Simulation summary

When tantalum(III) nitride (P-62m, hexagonal) (ε polymorph, slip plane (11-20), shear direction [0001], all other stresses zero) is calculated with DFT-r2SCAN, the strain normal to the plane (at 19.2% shear strain) is 3.0 % and the strain normal to the plane (at 21% shear strain) is 3.5 %. We ran DFT-r2SCAN on an ordered alloy with Te on 1 of 16 Si sites in Si (Fd-3m) (neutral Si15Te cell of symmetry R3m, in shear on (111) along [11-2], other stresses relaxed) (remark: the structure may change to another form before the highest stress; the cell distorts with no load, and only one orientation of that was followed; a metastable form, as the cell has a lower one with no load) and found that its strain normal to the plane (at 10.5% shear strain) is -0.5 %, its strain normal to the plane (at 14% shear strain) is -0.2 %, its strain normal to the plane (at 17.5% shear strain) is 0.0 %, its strain normal to the plane (at 21% shear strain) is 0.1 %, its strain normal to the plane (at 24.5% shear strain) is 0.0 % and its strain normal to the plane (at 28% shear strain) is -0.3 %. We ran DFT-PBEsol on Co (Fm-3m) (in shear on (111) along [1-10], other stresses relaxed) and found that its strain normal to the plane (at 17.5% shear strain) is 0.5 %.